First-principles data

AlB2-type LuB2 [P6/mmm], (11-20) surface, 6.4 Å film by rev-vdW-DF2 (remark: doubtful) => electronic density of states near the Fermi level (within about 0.2 eV) 0.521 states/eV per atom
W4Ti [R-3m, rhombohedral] by GGA-PBEsol (remark: doubtful: it includes the strain energy of another functional's geometry) => E_form -0.10 eV per atom
Sn3CGe2 [P3m1, trigonal], Sb on the Sn site (next to 4 Ge), substituted fraction x = 1/12 by r²SCAN => electronic density of states near the Fermi level (within about 0.4 eV) 0.171 states/eV per atom
TlAgTe [Pnma, orthorhombic] by PW91 => calculated maximum bandgap in the neighbourhood of the Fermi energy 0.557 eV, calculated highest occupied to lowest unoccupied eigenvalue gap 0.557 eV
Mo2SeTe3 [P3m1], neutral Mo vacancy (site 1 of 4), 36-atom cell, from the pure elements by DFT-LDA (remark: doubtful: it includes the strain energy of another functional's geometry) => E_form 3.42 eV
Y2CSe [R-3m, rhombohedral] by MACE-MPA-0 (machine-learned potential) => bulk modulus B0 101 GPa
SrCu2Sb2 [Cmme], Pb substituting for Sb (5-fold site), 1 in 12 by GGA-PBEsol (remark: doubtful) => electronic density of states near the Fermi level (within about 0.4 eV) 0.296 states/eV per atom
TiSc2SiO7(010) [Cm, monoclinic], 4.3-Å-thick slab by rigid-ion Morse (force field) => E_surf 1.59 J/m^2
Pb4S3Se [R-3m], Te substituting for Se, 1 in 4 by GGA-PBE => calculated maximum bandgap in the neighbourhood of the Fermi energy 0.236 eV, calculated highest occupied to lowest unoccupied eigenvalue gap 0.236 eV
Rb2OsBr6 [Fm-3m], (111) surface, 6.0 Å film by WC => magnetization M 0.22 μB per atom
ordered W0.5Mo0.5Te2, two-dimensional structure by vdW-DF-cx => ionization energy 4.94 eV
BaSrAl2As2 [Pm], neutral Ba vacancy, 24-atom cell, from the pure elements by SCAN (remark: doubtful: it includes the strain energy of another functional's geometry) => E_form 2.58 eV